First-principles data

r²SCAN+U run on FeNiNa2O4 [No. 2] finished: magnetization M = 0.00 μB/atom
GGA-PBE run on Ni7Si2P10 [No. 12] finished: magnetization M = 0.00 μB/atom